{"formula": "orthorhombic Ce2CrN3", "sg": "#71", "xc": "r2SCAN", "formation energy [eV atom⁻¹]": -1.48}